Formula	Space group	Case	Functional	C<sub>Q</sub>(²³Na) [MHz]	Voronoi spin population of the atom [electrons]
α-quartz SiO2	P3221	Mg on Si's site next to interstitial Na, charge 0, spin 1/2, about C1 symmetry, nucleus: Na with 6 O at 2.19 to 2.46 Å, part of the defect, 2.46 Å from the atom with the most spin	r2SCAN on HSE06 geometries	-5.54	-0.003